LAK on r²SCAN geometries predicts that an In atom (bonded to 6 O at 2.14 to 2.37 Å) in amorphous mixed oxide of indium, gallium and zinc in the atomic proportions 3:1:1 (quenched structure 3, no defects) (remark: such values missed their lab check, which had only other elements; a learned potential made the glass) has a quadrupole coupling C_Q of ¹¹⁵In of -100 MHz.
r²SCAN-D4//ωB97X-D3(BJ) predicts that the gas-phase dissociative ionization e⁻ + i-C3F7I → i-C3F7⁺ + I + 2 e⁻ (parent molecule: heptafluoro-2-iodopropane) has a thermochemical threshold energy at 0 K of 12.01 eV.
r²SCAN with semicore states predicts that an O atom (bonded to 4 In at 2.13 to 2.34 Å) in amorphous mixed oxide of indium, gallium and zinc in the atomic proportions 2:2:1 (quenched structure 7, no defects) (remark: such values missed their lab check; a learned potential made the glass) has a quadrupole coupling C_Q of ¹⁷O of -2.65 MHz.
HSE06 on r²SCAN+rVV10 geometries gives wurtzite AlN co-doped with Ca (25% of cation sites) and Ta (12.5% of cation sites) (zero external stress, single Al30Ca12Ta6N48 SQS cell, lowest-lying free (unconstrained) switching path found, 48-f.u. cell) (remark: not checked against measurements) a switching barrier of 51.1 meV per formula unit.
RPBE//r²SCAN+rVV10 predicts that the reaction SiH2Cl2(g) → SiHCl2* + H* (dissociative adsorption; SiHCl2 goes to the Ge atom and H to the Si atom) at the two atoms of one dimer (bare Si and bare Ge) on clean Si0.75Ge0.25(001)-2×1, strained to the lattice of Si (−1.0%) (2.36 nm² cell) (remark: not checked against measurements; one random arrangement of the alloy) has an adsorption energy before reaction (negative if bound) of 0.18 eV and a reaction energy (from the separated reactants to the product) of -1.12 eV.
ωB97M-V//ωB97X-D3(BJ) predicts that gaseous WF5(NEtMe) (name: (ethylmethylamido)pentafluorotungsten) (remark: not checked against measurements) has a vertical ionization energy of 10.03 eV, a vertical electron affinity of 2.30 eV, an adiabatic electron affinity of 2.69 eV and an anion vertical detachment energy of 3.12 eV.
transition-state theory on r²SCAN+rVV10 predicts that the reaction EtSH → SEt* + H* (by S-H scission, with the H going to the surface's N; EtSH = ethanethiol) on bare TiN(100) (1.16 nm² cell, gas at 10 Pa) (remark: this method missed its lab check on sticking probabilities; with estimated vibrations) has a log10 of the prefactor of the reaction from the adsorbed state in s⁻¹ (250 °C) of 13.0 and a log10 of the rate constant of the reaction from the adsorbed state in s⁻¹ (250 °C) of 11.5.
r²SCAN+rVV10 predicts that the reaction La(OiPr)2* + F* → La vacancy + LaF(OiPr)2(g) at a top La atom (originally bonded to 9 F) on LaF3 surface with (0001) orientation (in-plane supercell area: 1.33 nm2) (remark: not checked against measurements) has a desorption energy of the etch product of 6.82 eV.